formula & system & method & remark & binding energy against the free atom (positive if bound) [eV] \\
\hline
In_1 on Cu(111) & no reaction with the surface & r²SCAN+rVV10 & this method missed its lab check & 2.93 \\